1. wurtzite ZnO [P63mc], V on Zn's site, charge +1, 2 unpaired electrons: r²SCAN V off-centering distance d_off 0.04 angstrom